Task: estimate the r2SCAN+rVV10 result for an unsupported orthorhombic TiO2(100) film (α-PbO2 type, Pbcn, 6 cation layers) (hkl in the 4.5 × 5.5 × 4.9 Å cell setting, 3 H2O/27 Å² adsorbed on each face) (remark: not checked against measurements).
Answer: average Bader charge of surface H2O not bonded to any cation 0.03 e

Q: What does r2SCAN+rVV10 give for a free-standing (201) slab of antipolar orthorhombic (Pbca) HfO2 with 8 cation layers (hkl in the 10.0 × 5.2 × 5.0 Å cell setting, 6 H2O/74 Å² adsorbed on each face) (remark: not checked against measurements)?
A: The average Bader charge of surface H2O not bonded to any cation is 0.01 e, the mean metal–ligand bond length of surface H2O species attached to 1 metal centre is 2.23 Å and the net Bader charge averaged over surface H2O units each bonded to 1 metal ion is 0.01 e.